When the aqueous conversion of [Al(HO2)3(H2O)3] (octahedral, singlet, ligand bound by 3 O, protonated at O ×3) to [Al(HO2)2(H2O2)(OH)(H2O)2] (octahedral, singlet, ligand bound by 2 O and 1 OH, protonated at O ×3 and coordinated O) (balanced by liquid water; ligand, in any protonation state: peroxide) is calculated with ωB97M-V/SMD//B3LYP-D4 with 12 explicit outer waters and a learned potential's vibrations (remark: not checked against measurements; unsure by about 10 kJ/mol), the Gibbs energy change under standard-state conditions at 25 °C is 3.0 kJ/mol. When the aqueous conversion of [Hg(C2O4)(H2O)3] (distorted square pyramidal, singlet, ligand bound by 2 carboxyl O) to [Hg(C2HO4)(OH)] (linear, singlet, ligand bound by 1 carboxyl O, protonated at carboxyl O) (balanced by liquid water; ligand, in any protonation state: oxalate) is calculated with ωB97M-V/SMD//B3LYP-D4 with no outer waters (remark: not checked against measurements), the Gibbs energy change under standard-state conditions at 25 °C is -2.5 kJ/mol. When the aqueous conversion of [Zn(NCS)(H2O)5]⁺ (octahedral, singlet, ligand bound by 1 N) to [Zn(NCS)(H2O)4]⁺ (trigonal bipyramidal, singlet, ligand bound by 1 N) (balanced by liquid water; ligand, in any protonation state: thiocyanate) is calculated with ωB97M-V/SMD//B3LYP-D4 with no outer waters (remark: not checked against measurements), the Gibbs energy change under standard-state conditions at 25 °C is 3.5 kJ/mol. When the aqueous conversion of [As(C3H3O4)(OH)2] (trigonal pyramidal, singlet, ligand bound by 1 carboxyl O, protonated at carboxyl O) to [As(C3H2O4)(OH)] (trigonal pyramidal, singlet, ligand bound by 2 carboxyl O) (balanced by liquid water; ligand, in any protonation state: malonate) is calculated with PBE0-D3(BJ)/SMD//B3LYP-D4 with no outer waters (remark: not checked against measurements), the Gibbs energy change under standard-state conditions at 25 °C is 13.0 kJ/mol. When the aqueous conversion of [Zr(O2)(OH)3(H2O)]⁻ (roughly trigonal prismatic, singlet, ligand bound by 2 O) to [Zr(HO2)(OH)4]⁻ (trigonal prismatic, singlet, ligand bound by 1 O and 1 OH, protonated at coordinated O) (balanced by liquid water; ligand, in any protonation state: peroxide) is calculated with r²SCAN-D4/SMD//B3LYP-D4 with no outer waters (remark: not checked against measurements), the Gibbs energy change under standard-state conditions at 25 °C is 15.4 kJ/mol. When the aqueous conversion of [Sn(CH3N5)(OH)(H2O)2]⁺ (distorted seesaw, singlet, ligand bound by 1 ring N, protonated at ring N) to [Sn(CH2N5)(H2O)4]⁺ (square pyramidal, singlet, ligand bound by 1 ring N) (balanced by liquid water; ligand, in any protonation state: 5-aminotetrazolate) is calculated with ωB97M-V/SMD//B3LYP-D4 with no outer waters (remark: not checked against measurements), the Gibbs energy change under standard-state conditions at 25 °C is 31.2 kJ/mol. We ran r²SCAN-D4/SMD//B3LYP-D4 with no outer waters on the aqueous conversion of [In(NO3)2(H2O)4]⁺ (octahedral, singlet, ligand bound by 2 O) to [In(NO3)2(H2O)3]⁺ (pentagonal bipyramidal, singlet, ligand bound by 4 O) (balanced by liquid water; ligand, in any protonation state: nitrate) (remark: not checked against measurements) and found that its Gibbs energy change under standard-state conditions at 25 °C is -6.9 kJ/mol. When the aqueous conversion of [Ag(C2H8N2)(H2O)2]⁺ (roughly tetrahedral, singlet, ligand bound by 2 amine N) to [Ag(C2H8N2)(H2O)]⁺ (linear, singlet, ligand bound by 1 amine N) (balanced by liquid water; ligand, in any protonation state: ethylenediamine) is calculated with ωB97M-V/SMD//B3LYP-D4 with no outer waters (remark: not checked against measurements), the Gibbs energy change under standard-state conditions at 25 °C is 8.1 kJ/mol. When the aqueous conversion of [MoO2(C6H5O)(OH)(H2O)2] (distorted octahedral, singlet, ligand bound by 1 phenolic O) to [MoO2(C6H5O)(OH)] (tetrahedral, singlet, ligand bound by 1 phenolic O) (balanced by liquid water; ligand, in any protonation state: phenolate) is calculated with r²SCAN-D4/SMD//B3LYP-D4 with no outer waters (remark: not checked against measurements), the Gibbs energy change under standard-state conditions at 25 °C is 1.6 kJ/mol. When the aqueous conversion of [Zr(C5H7O2)(OH)(H2O)4]²⁺ (pentagonal bipyramidal, singlet, ligand bound by 2 carbonyl O) to [Zr(C5H7O2)(OH)(H2O)5]²⁺ (dodecahedral, singlet, ligand bound by 2 carbonyl O) (balanced by liquid water; ligand, in any protonation state: acetylacetonate) is calculated with PBE0-D3(BJ)/SMD//B3LYP-D4 with no outer waters (remark: not checked against measurements), the Gibbs energy change under standard-state conditions at 25 °C is 15.8 kJ/mol. When the aqueous conversion of [Bi(C6H5N3)(OH)(H2O)6]²⁺ (distorted dodecahedral, singlet, ligand bound by 1 ring N, protonated at ring N) to [Bi(C6H5N3)(OH)(H2O)4]²⁺ (pentagonal pyramidal, singlet, ligand bound by 1 ring N, protonated at ring N) (balanced by liquid water; ligand, in any protonation state: benzotriazole) is calculated with PBE0-D3(BJ)/SMD//B3LYP-D4 with no outer waters (remark: not checked against measurements), the Gibbs energy change under standard-state conditions at 25 °C is -21.1 kJ/mol. When the aqueous conversion of [Zn(CH2N5)2(H2O)4] (octahedral, singlet, ligand bound by 2 ring N) to [Zn(CH2N5)2(H2O)3] (trigonal bipyramidal, singlet, ligand bound by 2 ring N) (balanced by liquid water; ligand, in any protonation state: 5-aminotetrazolate) is calculated with ωB97M-V/SMD//B3LYP-D4 with no outer waters (remark: not checked against measurements), the Gibbs energy change under standard-state conditions at 25 °C is -3.8 kJ/mol. We ran PBE0-D3(BJ)/SMD//B3LYP-D4 with no outer waters on the aqueous conversion of [Hf(HO2)(O2)(OH)3(H2O)]²⁻ (distorted pentagonal bipyramidal, singlet, ligand bound by 3 O, protonated at O) to [Hf(HO2)2(OH)4]²⁻ (octahedral, singlet, ligand bound by 2 O, protonated at O ×2) (balanced by liquid water; ligand, in any protonation state: peroxide) (remark: not checked against measurements) and found that its Gibbs energy change under standard-state conditions at 25 °C is -0.6 kJ/mol. We ran ωB97M-V/SMD//B3LYP-D4 with no outer waters on the aqueous conversion of [Ru(C2H3O2)2(H2O)4]⁺ (octahedral, doublet, ligand bound by 2 carboxyl O) to [Ru(C2H3O2)(C2H4O2)(OH)(H2O)3]⁺ (octahedral, doublet, ligand bound by 2 carboxyl O, protonated at carboxyl O) (balanced by liquid water; ligand, in any protonation state: acetate) (remark: not checked against measurements) and found that its Gibbs energy change under standard-state conditions at 25 °C is 4.6 kJ/mol. We ran LC-ωPBE-D3(BJ)/SMD//B3LYP-D4 with no outer waters on the aqueous conversion of [PbF(H2O)3]⁺ (distorted seesaw, singlet) to [PbF(H2O)4]⁺ (square pyramidal, singlet) (balanced by liquid water) (remark: not checked against measurements) and found that its Gibbs energy change under standard-state conditions at 25 °C is 11.7 kJ/mol. When the aqueous conversion of [Cu(C6H4NO2)(H2O)4]⁺ (octahedral, doublet, ligand bound by 1 carboxyl O and 1 ring N) to [Cu(C6H4NO2)(H2O)3]⁺ (square pyramidal, doublet, ligand bound by 1 carboxyl O and 1 ring N) (balanced by liquid water; ligand, in any protonation state: picolinate) is calculated with LC-ωPBE-D3(BJ)/SMD//B3LYP-D4 with no outer waters (remark: not checked against measurements), the Gibbs energy change under standard-state conditions at 25 °C is -7.3 kJ/mol.